compound & case & functional & shortest bond from adsorbate In to surface O [Å] & largest change in In-C bond length on adsorption [Å] \\
\hline
InMe3 adsorbed on α-cristobalite SiO2(101) with 4.9 Si-H per nm² & coverage 0.61 per nm², intact & r2SCAN+rVV10 & 2.71 & 0.014 \\